| formula | space group | functional | calculated smallest direct gap [eV] |
|---|---|---|---|
| CsLiBr2 | P4/nmm, tetragonal | HSE06@PBE | 5.498 |
| NaHS | P21/m, monoclinic | r²SCAN | 4.021 |